crystal  case  method  remark  ⁴⁷Ti quadrupolar coupling constant [MHz]
rutile (TiO₂)  substitutional Os impurity at the Ti site, charge +3, spin 1/2, about D2h symmetry, nucleus: Ti with 6 O at 1.85 to 2.07 Å, 3.07 Å from the atom with the most spin, mean of 2 alike  r2SCAN on HSE06 geometries  not checked against measurements; the sign means little, as η is near 1  11.5